DFT results

[r2SCAN meta-GGA] lanthanum scandium oxide in R3c, No. 161: εs = 52.8; vs experiment: LaScO3 (Pnma): static permittivity 30 (298 K)
[r²SCAN+rVV10] Cu2ZnI6 in P2, No. 3: formation energy = -0.22 eV atom⁻¹